Relaxed structures from a DFT study of Sc on Al's site next to a vacancy of N in AlN (P63mc)

They can include metastable forms and reference structures, such as a clean host or a free molecule. Learned potentials proposed many of the starting structures, and made any amorphous part.

A periodic cell (Al149N149Sc, charge +1), relaxed in r2SCAN:
299
Lattice="15.5355 0 0 -7.7677 13.4541 0 0 0 14.9367" pbc="T T T"
Al 6.214 1.795 -0.001
Al 9.318 1.795 -0.001
Al 7.766 4.481 0
Al -3.107 7.175 -0.001
Al -0.001 7.177 -0.001
Al 3.105 7.175 -0.001
Al 7.766 9.864 0.02
Al -3.102 12.56 0
Al -0.001 12.558 -0.001
Al 3.1 12.56 0
N -0.001 1.802 1.897
N 3.11 1.8 1.897
N 6.213 1.792 1.9
N 9.32 1.792 1.9
N 12.422 1.8 1.897
N -1.556 4.487 1.899
N 1.554 4.487 1.899
N 4.661 4.482 1.897
N 7.766 4.481 1.9
N 10.872 4.482 1.897
N -3.11 7.176 1.9
N -0.001 7.177 1.899
N 3.107 7.176 1.9
N 6.213 7.163 1.891
N 9.32 7.163 1.891
N -4.651 9.871 1.892
N -1.552 9.869 1.897
N 1.549 9.869 1.897
N 4.648 9.871 1.892
N -6.203 12.578 1.899
N -3.109 12.558 1.904
N -0.001 12.557 1.901
N 3.106 12.558 1.904
N 6.2 12.578 1.899
N 7.766 9.883 1.996
Al 7.766 11.72 2.381
Al 1.557 0.925 2.478
Al 4.662 0.9 2.488
Al 7.766 0.897 2.488
Al 10.871 0.9 2.487
Al 13.976 0.925 2.478
Al -0.001 3.6 2.486
Al 3.107 3.594 2.487
Al 6.213 3.585 2.489
Al 9.32 3.585 2.489
Al 12.425 3.594 2.487
Al -1.554 6.281 2.488
Al 1.551 6.281 2.489
Al 4.655 6.27 2.489
Al 7.766 6.271 2.488
Al 10.878 6.27 2.489
Al 6.169 8.941 2.474
Al 9.364 8.941 2.474
Al -3.097 8.968 2.487
Al -0.001 8.97 2.488
Al 3.094 8.968 2.487
Al -4.654 11.658 2.481
Al -1.552 11.66 2.488
Al 1.549 11.659 2.488
Al 4.651 11.657 2.481
N 1.549 0.92 4.379
N 4.654 0.894 4.39
N 7.766 0.894 4.389
N 10.879 0.894 4.39
N 13.984 0.92 4.379
N -0.001 3.596 4.387
N 3.102 3.587 4.388
N 6.211 3.582 4.39
N 9.321 3.582 4.39
N 12.431 3.587 4.387
N -1.552 6.279 4.388
N 1.549 6.279 4.388
N 4.646 6.258 4.389
N 7.766 6.274 4.391
N 10.887 6.257 4.389
N 6.11 8.905 4.357
N 9.423 8.905 4.357
N -3.085 8.967 4.388
N -0.001 8.969 4.388
N 3.082 8.967 4.388
N -4.687 11.652 4.387
N -1.559 11.659 4.39
N 1.556 11.659 4.39
N 4.684 11.652 4.387
Sc 7.766 9.935 4.877
Al -0.001 1.818 4.982
Al 3.116 1.807 4.982
Al 6.214 1.791 4.98
Al 9.318 1.791 4.98
Al 12.417 1.807 4.982
Al -1.555 4.49 4.979
Al 1.553 4.49 4.979
Al 4.656 4.474 4.982
Al 7.766 4.476 4.98
Al 10.877 4.474 4.982
Al 6.194 7.139 4.985
Al 9.339 7.139 4.985
Al -3.103 7.17 4.979
Al -0.001 7.176 4.979
Al 3.1 7.17 4.979
Al -4.622 9.848 4.988
Al 4.619 9.848 4.988
Al -1.544 9.865 4.983
Al 1.541 9.865 4.983
Al -6.181 12.622 4.981
Al -3.105 12.559 4.982
Al -0.001 12.558 4.98
Al 3.102 12.559 4.982
Al 6.178 12.622 4.981
N -0.001 1.796 6.878
N 3.103 1.791 6.879
N 6.211 1.79 6.878
N 9.321 1.79 6.878
N 12.43 1.791 6.879
N -1.555 4.484 6.879
N 1.552 4.484 6.879
N 4.659 4.48 6.881
N 7.766 4.482 6.88
N 10.874 4.48 6.881
N -3.109 7.175 6.88
N -0.001 7.176 6.879
N 3.106 7.175 6.88
N 6.212 7.172 6.883
N 9.321 7.172 6.883
N -4.66 9.864 6.882
N -1.554 9.866 6.882
N 1.552 9.866 6.882
N 4.657 9.864 6.882
N 7.766 9.874 6.938
N -6.226 12.555 6.865
N -3.115 12.554 6.877
N -0.001 12.555 6.878
N 3.112 12.554 6.877
N 6.223 12.555 6.865
Al 1.55 0.907 7.477
Al 4.66 0.896 7.471
Al 7.766 0.895 7.47
Al 10.873 0.896 7.471
Al 13.982 0.907 7.477
Al -0.001 3.594 7.472
Al 3.105 3.589 7.472
Al 6.213 3.585 7.471
Al 9.32 3.585 7.471
Al 12.428 3.589 7.472
Al -1.554 6.279 7.47
Al 1.551 6.279 7.47
Al 4.656 6.274 7.474
Al 7.766 6.274 7.475
Al 10.876 6.274 7.474
Al -3.103 8.965 7.476
Al -0.001 8.968 7.473
Al 3.1 8.965 7.476
Al 6.205 8.96 7.486
Al 9.328 8.96 7.486
Al -4.659 11.653 7.474
Al -1.554 11.659 7.471
Al 1.551 11.659 7.471
Al 4.657 11.653 7.474
Al 7.766 11.668 7.503
N 1.552 0.893 9.371
N 4.658 0.896 9.369
N 7.766 0.896 9.368
N 10.875 0.896 9.369
N 13.981 0.894 9.371
N -0.001 3.587 9.369
N 3.105 3.586 9.37
N 6.213 3.586 9.369
N 9.32 3.586 9.369
N 12.428 3.586 9.37
N -1.555 6.278 9.369
N 1.552 6.279 9.369
N 4.659 6.277 9.372
N 7.766 6.278 9.374
N 10.874 6.277 9.372
N -3.109 8.97 9.373
N -0.001 8.97 9.371
N 3.106 8.97 9.373
N 6.209 8.967 9.382
N 9.324 8.967 9.382
N -4.668 11.661 9.371
N -1.556 11.661 9.369
N 1.554 11.661 9.369
N 4.665 11.661 9.371
N 7.766 11.668 9.388
Al -0.001 1.796 9.962
Al 3.108 1.795 9.96
Al 6.214 1.793 9.959
Al 9.319 1.793 9.959
Al 12.425 1.795 9.96
Al -1.555 4.486 9.959
Al 1.552 4.486 9.959
Al 4.66 4.483 9.959
Al 7.766 4.482 9.959
Al 10.873 4.483 9.959
Al -3.108 7.174 9.961
Al -0.001 7.175 9.959
Al 3.105 7.174 9.961
Al 6.212 7.172 9.967
Al 9.321 7.172 9.967
Al -4.661 9.865 9.968
Al -1.554 9.867 9.96
Al 1.551 9.867 9.96
Al 4.658 9.865 9.968
Al 7.766 9.864 9.963
Al -6.214 12.56 9.976
Al -3.108 12.557 9.96
Al -0.001 12.557 9.959
Al 3.105 12.558 9.96
Al 6.211 12.56 9.976
N -0.001 1.795 11.86
N 3.106 1.794 11.859
N 6.213 1.793 11.858
N 9.32 1.793 11.858
N 12.427 1.794 11.859
N -1.555 4.486 11.858
N 1.552 4.486 11.858
N 4.66 4.484 11.858
N 7.766 4.483 11.858
N 10.873 4.484 11.858
N -3.108 7.176 11.859
N -0.001 7.176 11.858
N 3.106 7.176 11.859
N 6.213 7.177 11.868
N 9.32 7.177 11.868
N -4.664 9.867 11.869
N -1.555 9.867 11.859
N 1.552 9.868 11.859
N 4.661 9.867 11.869
N 7.766 9.869 11.87
N -6.217 12.558 11.876
N -3.109 12.557 11.859
N -0.001 12.557 11.858
N 3.106 12.557 11.859
N 6.214 12.558 11.876
Al 1.553 0.904 12.449
Al 4.661 0.898 12.447
Al 7.766 0.897 12.447
Al 10.872 0.898 12.447
Al 13.979 0.904 12.449
Al -0.001 3.593 12.446
Al 3.106 3.59 12.446
Al 6.213 3.587 12.447
Al 9.32 3.587 12.447
Al 12.427 3.59 12.446
Al -1.554 6.28 12.447
Al 1.551 6.28 12.447
Al 4.657 6.277 12.447
Al 7.766 6.275 12.448
Al 10.876 6.277 12.447
Al -3.105 8.968 12.448
Al -0.001 8.969 12.446
Al 3.103 8.968 12.448
Al -1.554 11.661 12.447
Al 1.551 11.661 12.447
Al 6.214 8.969 12.457
Al 9.318 8.969 12.457
Al -4.657 11.661 12.451
Al 4.654 11.661 12.451
Al 7.766 11.658 12.46
N 1.553 0.905 14.35
N 4.66 0.898 14.348
N 7.766 0.897 14.348
N 10.873 0.898 14.348
N 13.98 0.905 14.35
N -0.001 3.593 14.346
N 3.106 3.591 14.346
N 6.213 3.587 14.347
N 9.32 3.587 14.347
N 12.427 3.591 14.346
N -1.555 6.281 14.347
N 1.552 6.281 14.347
N 4.657 6.279 14.346
N 7.766 6.275 14.347
N 10.875 6.279 14.346
N -3.107 8.969 14.347
N -0.001 8.97 14.346
N 3.104 8.969 14.347
N -1.555 11.661 14.348
N 1.552 11.661 14.348
N 6.219 8.974 14.37
N 9.314 8.974 14.37
N -4.659 11.663 14.352
N 4.656 11.663 14.352
N 7.766 11.66 14.381
Al -0.001 1.805 14.932
Al 3.111 1.801 14.933
Al 12.421 1.801 14.933
Al -1.556 4.489 14.934
Al 1.553 4.489 14.934
Al 4.66 4.484 14.934
Al 10.873 4.484 14.934
Al 6.212 7.165 14.931
Al 9.321 7.165 14.931
Al -4.653 9.868 14.931
Al -1.552 9.867 14.934
Al 1.55 9.867 14.934
Al 4.65 9.868 14.931
Al -6.202 12.57 14.919
Al 6.2 12.57 14.919

A periodic cell (Al149N149Sc, net moment 1 μB), relaxed in r2SCAN:
299
Lattice="15.5355 0 0 -7.7677 13.4541 0 0 0 14.9367" pbc="T T T"
Al -0.008 1.805 0.003
Al 3.103 1.803 0
Al 6.22 1.806 0.003
Al 9.324 1.792 0.004
Al 12.43 1.788 0.002
Al -1.562 4.484 0.001
Al 1.546 4.491 0
Al 4.655 4.487 0
Al 7.76 4.474 0.003
Al 10.864 4.452 0.006
Al 3.098 7.178 0
Al 6.204 7.174 0
Al 1.55 9.874 0.001
Al 4.647 9.868 0.004
Al 7.74 9.86 0.004
Al -6.223 12.583 0.004
Al 0.023 12.583 0.006
Al 3.112 12.559 0.002
Al 6.215 12.556 0.002
N -0.004 1.798 1.904
N 3.104 1.798 1.902
N 6.216 1.797 1.905
N 9.322 1.793 1.904
N 12.428 1.793 1.902
N -1.559 4.487 1.899
N 1.548 4.488 1.901
N 4.657 4.486 1.902
N 7.765 4.481 1.905
N 10.872 4.48 1.905
N -3.115 7.184 1.878
N -0.007 7.179 1.897
N 3.101 7.178 1.901
N 6.209 7.176 1.902
N 9.314 7.17 1.901
N -1.563 9.869 1.88
N 1.549 9.869 1.9
N 4.654 9.867 1.904
N 7.762 9.866 1.906
N -6.217 12.562 1.906
N -3.106 12.566 1.901
N 0.003 12.562 1.905
N 3.107 12.558 1.902
N 6.214 12.557 1.903
N -4.654 9.863 1.984
Al 1.551 0.901 2.493
Al 4.659 0.903 2.492
Al 7.767 0.901 2.495
Al 10.875 0.897 2.493
Al 13.981 0.896 2.492
Al -0.004 3.591 2.491
Al 3.103 3.591 2.49
Al 6.21 3.59 2.493
Al 9.318 3.586 2.495
Al 12.426 3.586 2.492
Al -1.559 6.281 2.481
Al 1.548 6.281 2.488
Al 4.656 6.28 2.49
Al 7.762 6.276 2.492
Al 10.867 6.278 2.485
Al -3.099 8.965 2.516
Al -0.005 8.973 2.482
Al 3.102 8.971 2.491
Al 6.209 8.969 2.493
Al 9.314 8.965 2.499
Al -4.66 11.668 2.499
Al -1.557 11.667 2.486
Al 1.554 11.663 2.493
Al 4.66 11.661 2.492
Al 7.768 11.66 2.494
N 1.552 0.899 4.394
N 4.66 0.899 4.393
N 7.767 0.898 4.394
N 10.874 0.897 4.392
N 13.981 0.897 4.392
N -0.003 3.59 4.39
N 3.104 3.59 4.39
N 6.211 3.589 4.392
N 9.32 3.588 4.393
N 12.428 3.587 4.391
N -1.558 6.28 4.384
N 1.549 6.281 4.388
N 4.657 6.28 4.39
N 7.765 6.278 4.393
N 10.875 6.281 4.389
N -3.097 8.964 4.408
N -0.004 8.972 4.385
N 3.104 8.97 4.39
N 6.211 8.97 4.394
N 9.313 8.964 4.402
N -4.66 11.669 4.402
N -1.555 11.659 4.39
N 1.553 11.661 4.392
N 4.66 11.661 4.392
N 7.768 11.66 4.396
Al -0.002 1.795 4.98
Al 3.105 1.796 4.98
Al 6.213 1.796 4.981
Al 9.321 1.794 4.981
Al 12.428 1.793 4.98
Al -1.555 4.486 4.978
Al 1.551 4.487 4.978
Al 4.658 4.486 4.98
Al 7.765 4.485 4.981
Al 10.874 4.485 4.978
Al -3.108 7.172 4.989
Al -0.004 7.177 4.975
Al 3.104 7.176 4.979
Al 6.211 7.175 4.98
Al 9.318 7.175 4.985
Al -4.663 9.867 4.971
Al -1.551 9.868 4.989
Al 1.552 9.867 4.978
Al 4.658 9.867 4.98
Al 7.766 9.865 4.986
Al -6.214 12.559 4.986
Al -3.108 12.56 4.985
Al -0.001 12.558 4.979
Al 3.107 12.557 4.98
Al 6.214 12.557 4.981
N 0 1.794 6.88
N 3.107 1.795 6.879
N 6.214 1.795 6.88
N 9.322 1.793 6.88
N 12.429 1.793 6.879
N -1.554 4.486 6.878
N 1.553 4.485 6.879
N 4.659 4.485 6.88
N 7.767 4.484 6.88
N 10.875 4.484 6.878
N -3.107 7.175 6.889
N -0.002 7.176 6.877
N 3.106 7.176 6.879
N 6.212 7.175 6.879
N 9.322 7.175 6.888
N -4.659 9.865 6.88
N -1.553 9.866 6.889
N 1.552 9.866 6.878
N 4.66 9.866 6.88
N 7.769 9.865 6.888
N -6.212 12.556 6.888
N -3.107 12.556 6.888
N 0 12.557 6.879
N 3.108 12.557 6.879
N 6.214 12.557 6.88
Al 1.554 0.898 7.469
Al 4.66 0.899 7.469
Al 7.768 0.898 7.467
Al 10.875 0.896 7.468
Al 13.982 0.896 7.469
Al 0 3.588 7.467
Al 3.106 3.588 7.469
Al 6.213 3.588 7.468
Al 9.32 3.587 7.467
Al 12.428 3.587 7.467
Al -1.552 6.277 7.47
Al 1.553 6.279 7.467
Al 4.659 6.279 7.469
Al 7.765 6.278 7.469
Al 10.874 6.276 7.471
Al -3.11 8.971 7.475
Al 0.002 8.968 7.47
Al 3.107 8.969 7.468
Al 6.213 8.968 7.469
Al 9.326 8.971 7.478
Al -4.66 11.654 7.478
Al -1.551 11.662 7.472
Al 1.554 11.66 7.467
Al 4.661 11.66 7.469
Al 7.767 11.66 7.47
N 1.555 0.897 9.368
N 4.66 0.899 9.367
N 7.768 0.898 9.366
N 10.876 0.896 9.367
N 13.983 0.896 9.368
N 0.001 3.587 9.367
N 3.106 3.588 9.369
N 6.213 3.588 9.367
N 9.321 3.587 9.366
N 12.43 3.585 9.366
N -1.55 6.276 9.369
N 1.554 6.278 9.367
N 4.66 6.279 9.369
N 7.765 6.277 9.367
N 10.877 6.274 9.37
N -3.107 8.969 9.386
N 0.003 8.967 9.37
N 3.108 8.969 9.367
N 6.214 8.968 9.368
N 9.332 8.972 9.389
N -4.658 11.649 9.389
N -1.549 11.66 9.37
N 1.556 11.66 9.366
N 4.662 11.66 9.368
N 7.767 11.66 9.367
Al 0.001 1.793 9.957
Al 3.107 1.794 9.959
Al 6.215 1.795 9.957
Al 9.322 1.793 9.956
Al 12.429 1.792 9.957
Al -1.553 4.48 9.956
Al 1.553 4.484 9.958
Al 4.66 4.485 9.958
Al 7.767 4.483 9.957
Al 10.875 4.479 9.956
Al -3.105 7.169 9.954
Al 0.003 7.174 9.957
Al 3.107 7.175 9.958
Al 6.213 7.175 9.959
Al 9.32 7.168 9.955
Al -4.652 9.861 9.999
Al -1.547 9.867 9.955
Al 1.557 9.868 9.956
Al 4.662 9.866 9.958
Al 7.765 9.868 9.957
Al -6.217 12.558 9.956
Al -3.101 12.561 9.955
Al 0.005 12.559 9.956
Al 3.109 12.557 9.957
Al 6.215 12.556 9.959
N 9.318 7.158 11.847
N 7.761 9.869 11.85
N -6.22 12.561 11.85
N -3.094 12.568 11.847
N -0.002 1.794 11.856
N 3.106 1.795 11.859
N 6.218 1.797 11.855
N 9.324 1.792 11.854
N 12.43 1.79 11.857
N -1.554 4.478 11.856
N 1.551 4.485 11.858
N 4.659 4.485 11.858
N 7.767 4.48 11.855
N 10.875 4.475 11.852
N -3.101 7.158 11.858
N 0.001 7.175 11.857
N 3.105 7.176 11.858
N 6.212 7.175 11.859
N -1.537 9.868 11.859
N 1.559 9.869 11.856
N 4.659 9.867 11.856
N 0.008 12.562 11.852
N 3.11 12.557 11.857
N 6.215 12.556 11.859
N -4.641 9.855 11.955
Al 7.77 0.9 12.447
Al 10.876 0.896 12.447
Al 13.983 0.895 12.448
Al 0 3.585 12.448
Al 3.105 3.589 12.449
Al 6.213 3.588 12.448
Al 9.319 3.583 12.447
Al 12.427 3.582 12.446
Al -1.546 6.266 12.443
Al 1.554 6.278 12.448
Al 4.658 6.279 12.449
Al 10.865 6.265 12.445
Al 9.288 8.941 12.449
Al 0.014 8.969 12.443
Al 3.108 8.97 12.448
Al -4.653 11.703 12.449
Al -1.547 11.675 12.445
Al 1.557 11.664 12.446
Al 4.662 11.66 12.448
Al 7.77 11.659 12.45
Al 1.551 0.9 12.451
Al 4.665 0.906 12.45
Al 7.761 6.27 12.45
Al -3.054 8.937 12.47
Al 6.21 8.969 12.451
N 1.539 0.923 14.349
N 4.67 0.932 14.348
N 7.775 0.912 14.347
N 10.876 0.896 14.348
N 13.981 0.896 14.349
N -0.008 3.597 14.347
N 3.099 3.597 14.348
N 6.208 3.591 14.347
N 9.311 3.574 14.347
N 12.426 3.579 14.347
N 10.836 6.218 14.338
N -1.566 6.28 14.341
N 1.541 6.286 14.348
N 4.648 6.28 14.348
N 7.742 6.253 14.348
N 9.2 8.897 14.314
N -0.008 8.979 14.342
N 3.095 8.972 14.348
N 6.184 8.969 14.349
N -1.521 11.723 14.338
N 1.56 11.666 14.348
N 4.661 11.661 14.349
N -4.659 11.801 14.314
N 7.767 11.66 14.35
Sc -4.536 9.795 14.841
Al -3.153 7.148 14.893
Al 9.294 7.145 14.933
Al -0.015 7.184 14.935
Al -1.553 9.92 14.896
Al -3.094 12.596 14.933

A periodic cell (Al149N149Sc, charge -1, net moment 2 μB), relaxed in r2SCAN:
299
Lattice="15.5355 0 0 -7.7677 13.4541 0 0 0 14.9367" pbc="T T T"
Al -0.009 1.806 0.003
Al 6.22 1.802 0.004
Al 9.323 1.792 0.004
Al 12.429 1.792 0.003
Al -1.567 4.498 0.003
Al 1.544 4.492 0.001
Al 4.656 4.487 0.001
Al 7.763 4.475 0.004
Al 10.871 4.471 0.008
Al -3.137 7.234 0.003
Al -0.023 7.188 0.004
Al 3.096 7.179 0.001
Al -1.62 9.862 0.003
Al 1.534 9.87 0.003
Al 4.645 9.867 0.003
Al 0.01 12.567 0.008
Al 3.108 12.557 0.003
Al 6.217 12.555 0
N -0.003 1.796 1.904
N 3.106 1.797 1.901
N 6.217 1.798 1.906
N 9.323 1.792 1.905
N 12.429 1.791 1.904
N -1.552 4.478 1.904
N 1.551 4.486 1.902
N 4.658 4.485 1.902
N 7.765 4.48 1.906
N 10.87 4.471 1.909
N -3.105 7.134 1.938
N -0.001 7.176 1.907
N 3.105 7.176 1.902
N 6.21 7.174 1.901
N 9.316 7.165 1.904
N -1.517 9.884 1.938
N 1.56 9.868 1.904
N 4.657 9.867 1.904
N 7.761 9.864 1.901
N -6.216 12.563 1.901
N -3.101 12.565 1.904
N 0.009 12.567 1.909
N 3.109 12.557 1.904
N 6.215 12.556 1.902
N -4.663 9.867 2.006
Al 1.553 0.897 2.488
Al 4.661 0.898 2.489
Al 7.769 0.9 2.494
Al 10.875 0.896 2.492
Al 13.983 0.895 2.49
Al -0.001 3.587 2.491
Al 3.105 3.589 2.489
Al 6.212 3.589 2.493
Al 9.319 3.584 2.494
Al 12.428 3.587 2.493
Al -1.552 6.269 2.499
Al 1.55 6.28 2.49
Al 4.658 6.279 2.489
Al 7.766 6.277 2.489
Al 10.871 6.27 2.495
Al -3.095 8.962 2.453
Al 0.008 8.972 2.499
Al 3.107 8.97 2.491
Al 6.213 8.969 2.488
Al 9.324 8.968 2.491
Al -4.659 11.658 2.491
Al -1.548 11.667 2.495
Al 1.554 11.66 2.493
Al 4.662 11.66 2.49
Al 7.773 11.657 2.486
N 1.552 0.9 4.391
N 4.661 0.903 4.392
N 7.768 0.9 4.395
N 10.875 0.896 4.393
N 13.981 0.896 4.391
N 0.001 3.586 4.392
N 3.106 3.589 4.39
N 6.211 3.589 4.393
N 9.319 3.585 4.395
N 12.429 3.585 4.394
N -1.545 6.27 4.4
N 1.556 6.277 4.391
N 4.658 6.278 4.39
N 7.762 6.274 4.392
N 10.868 6.272 4.399
N -3.092 8.96 4.389
N 0.011 8.965 4.4
N 3.108 8.969 4.392
N 6.21 8.968 4.391
N 9.308 8.96 4.4
N -4.66 11.675 4.4
N -1.552 11.668 4.399
N 1.556 11.66 4.394
N 4.661 11.66 4.391
N 7.767 11.66 4.39
Al -4.655 9.862 4.941
Al 0 1.793 4.979
Al 3.106 1.795 4.978
Al 6.213 1.795 4.98
Al 9.321 1.793 4.983
Al 12.429 1.793 4.981
Al -1.553 4.482 4.983
Al 1.553 4.485 4.98
Al 4.658 4.485 4.98
Al 7.766 4.484 4.98
Al 10.874 4.482 4.981
Al -3.105 7.175 4.968
Al 0.003 7.173 4.982
Al 3.106 7.175 4.98
Al 6.212 7.175 4.978
Al 9.317 7.173 4.98
Al -1.553 9.864 4.968
Al 1.556 9.866 4.983
Al 4.66 9.866 4.979
Al 7.767 9.864 4.978
Al -6.213 12.558 4.978
Al -3.108 12.561 4.98
Al 0.001 12.559 4.981
Al 3.108 12.557 4.981
Al 6.216 12.556 4.978
N -0.002 1.795 6.88
N 3.106 1.796 6.878
N 6.214 1.795 6.88
N 9.321 1.793 6.882
N 12.428 1.793 6.881
N -1.554 4.481 6.881
N 1.552 4.485 6.881
N 4.659 4.485 6.881
N 7.766 4.483 6.88
N 10.874 4.48 6.88
N -3.107 7.172 6.874
N 0.002 7.174 6.88
N 3.106 7.176 6.881
N 6.211 7.175 6.878
N 9.317 7.172 6.88
N -4.663 9.867 6.86
N -1.552 9.867 6.874
N 1.556 9.868 6.881
N 4.659 9.867 6.88
N 7.763 9.867 6.879
N -6.218 12.56 6.879
N -3.107 12.561 6.88
N 0.003 12.559 6.88
N 3.107 12.558 6.881
N 6.212 12.558 6.878
Al 1.553 0.898 7.467
Al 4.659 0.898 7.467
Al 7.767 0.897 7.47
Al 10.874 0.897 7.471
Al 13.981 0.897 7.47
Al -0.001 3.588 7.471
Al 3.105 3.588 7.471
Al 6.213 3.588 7.47
Al 9.32 3.588 7.47
Al 12.427 3.587 7.471
Al -1.555 6.279 7.463
Al 1.552 6.279 7.471
Al 4.659 6.279 7.471
Al 7.765 6.278 7.467
Al 10.875 6.277 7.461
Al -3.112 8.971 7.453
Al -0.001 8.969 7.463
Al 3.106 8.97 7.471
Al 6.212 8.969 7.467
Al 9.324 8.971 7.458
Al -4.661 11.656 7.458
Al -1.553 11.66 7.461
Al 1.553 11.661 7.471
Al 4.66 11.66 7.47
Al 7.766 11.661 7.465
N 1.551 0.902 9.365
N 4.659 0.902 9.364
N 7.767 0.897 9.369
N 10.874 0.897 9.37
N 13.98 0.898 9.369
N -0.002 3.59 9.37
N 3.105 3.589 9.37
N 6.212 3.589 9.369
N 9.32 3.588 9.369
N 12.427 3.587 9.369
N -1.552 6.278 9.36
N 1.553 6.279 9.37
N 4.658 6.279 9.37
N 7.762 6.276 9.364
N 10.874 6.276 9.357
N -3.114 8.973 9.356
N 0 8.967 9.36
N 3.104 8.969 9.37
N 6.208 8.968 9.365
N 9.319 8.969 9.361
N -4.662 11.662 9.361
N -1.552 11.662 9.357
N 1.553 11.661 9.369
N 4.659 11.661 9.369
N 7.763 11.662 9.361
Al -3.109 7.178 9.945
Al 9.321 7.172 9.948
Al -1.557 9.866 9.945
Al -3.104 12.558 9.948
Al -0.002 1.796 9.96
Al 3.106 1.794 9.96
Al 6.213 1.794 9.959
Al 9.32 1.794 9.961
Al 12.427 1.795 9.961
Al -1.557 4.489 9.96
Al 1.551 4.486 9.961
Al 4.659 4.485 9.961
Al 7.766 4.485 9.959
Al 10.874 4.488 9.96
Al -0.004 7.177 9.957
Al 3.104 7.176 9.961
Al 6.213 7.176 9.96
Al -4.666 9.869 9.963
Al 1.548 9.866 9.96
Al 4.658 9.866 9.96
Al 7.764 9.867 9.95
Al -6.217 12.559 9.95
Al -0.004 12.555 9.96
Al 3.105 12.557 9.961
Al 6.213 12.557 9.96
N -3.104 7.167 11.832
N 9.317 7.159 11.838
N -1.545 9.867 11.832
N 7.75 9.87 11.841
N -6.227 12.57 11.842
N -3.096 12.568 11.838
N -0.005 1.8 11.858
N 3.105 1.796 11.859
N 6.216 1.797 11.857
N 9.321 1.794 11.859
N 12.426 1.795 11.86
N -1.557 4.487 11.859
N 1.55 4.487 11.861
N 4.658 4.486 11.86
N 7.765 4.481 11.857
N 10.873 4.485 11.857
N -0.004 7.177 11.856
N 3.103 7.176 11.861
N 6.211 7.175 11.859
N -4.688 9.882 11.867
N 1.549 9.867 11.859
N 4.652 9.867 11.858
N -0.002 12.557 11.857
N 3.105 12.558 11.86
N 6.21 12.559 11.858
Al 10.873 0.897 12.45
Al 13.98 0.898 12.449
Al 9.293 8.949 12.437
Al -4.658 11.694 12.437
Al 4.658 11.66 12.449
Al 7.769 11.659 12.445
Al 1.548 0.901 12.451
Al 4.663 0.899 12.451
Al 7.766 0.895 12.45
Al -0.006 3.593 12.451
Al 3.103 3.59 12.451
Al 6.213 3.588 12.45
Al 9.321 3.589 12.45
Al 12.424 3.591 12.45
Al -1.563 6.285 12.45
Al 1.546 6.283 12.452
Al 4.657 6.28 12.451
Al 7.767 6.275 12.451
Al 10.877 6.289 12.457
Al -3.104 8.967 12.477
Al -0.011 8.973 12.45
Al 3.099 8.972 12.451
Al 6.207 8.971 12.451
Al -1.561 11.652 12.457
Al 1.548 11.661 12.45
N 1.537 0.923 14.349
N 4.672 0.929 14.348
N 13.979 0.897 14.349
N 3.1 3.596 14.35
N 6.209 3.59 14.349
N -1.572 6.29 14.349
N 4.649 6.28 14.35
N 7.745 6.251 14.348
N 9.196 8.89 14.3
N -0.019 8.979 14.349
N 3.09 8.972 14.35
N 6.183 8.97 14.349
N 4.659 11.661 14.349
N 7.766 11.66 14.345
N -4.655 11.807 14.3
N 7.774 0.906 14.35
N 10.876 0.896 14.35
N -0.011 3.6 14.35
N 9.316 3.577 14.35
N 12.427 3.581 14.351
N 10.856 6.238 14.351
N 1.54 6.286 14.352
N -1.528 11.696 14.351
N 1.558 11.664 14.351
Sc -4.483 9.763 14.799
Al 3.105 1.798 14.934
Al 6.209 7.175 14.934
Al 9.306 7.151 14.932
Al 7.753 9.856 14.933
Al -6.213 12.574 14.933
Al -3.094 12.582 14.932
